DFT-r2SCAN predicts that LaYPd (space group P21/c) has a formation energy of -0.6 eV per atom.
DFT-r2SCAN gives Mg2PdSn (space group P6_3/mmc) an interband ε2 (0.5 eV) of 20, an interband ε2 (0.75 eV) of 11, an interband ε2 (1 eV) of 13, an interband ε2 (1.25 eV) of 24, an interband ε2 (1.5 eV) of 28 and an interband ε2 (2 eV) of 26.
DFT-r2SCAN predicts that FePdAu (space group Cmcm) has a formation energy of 0.0 eV per atom.
DFT-r2SCAN gives Sm2US5 (space group Pnma) an other spins edge below the valence band top of 1.12 eV and an other spins edge above the conduction band bottom of 0.36 eV.
DFT-r2SCAN gives Ta4CSe5 (space group C2/m) a calculated band gap with spin-orbit coupling of 0.00 eV.
r²SCAN+rVV10 predicts that BaSbAs (space group Amm2) has an absorption of a small sphere in water (400 to 700 nm) of 20 μm²/μm³ and an absorption of a small sphere in water (700 to 1350 nm) of 4.3 μm²/μm³.
DFT-r2SCAN gives SrNiIrP2 (space group I-4m2) a states at Fermi level with spin-orbit coupling of 0.60 per eV per atom.
DFT-r2SCAN predicts that V4Mn5Al (space group P4/mmm) has a unscreened plasma energy of free electrons of 4.10 eV, a least unscreened plasma energy over polarisations of 3.90 eV, a lowest plasmon of 15.97 eV, a sunlight absorbed by an opaque piece of 47 %, a daylight through a 10 nm film of 26 % and a width of hyperbolic range of 0.00 eV.